Computed values

DFT (r2SCAN) gives a Ga atom (bonded to 5 O; 3.43 Å from the defect) at interstitial H (charge -1; as a hydroxyl; nearest metals Zn at 2.4 Å, Zn at 2.5 Å, In at 2.6 Å, Zn at 3.0 Å and Ga at 3.4 Å) in a-InGaZnO<sub>4</sub> (remark: such values missed their lab check; a learned potential made the glass; metals trap two of the electrons, and in HSE06 such forms are almost never as stable as charge +1; the sign means little, as η is near 1) a ⁷¹Ga C_Q of 9.1 MHz and a quadrupole asymmetry parameter η of 0.90.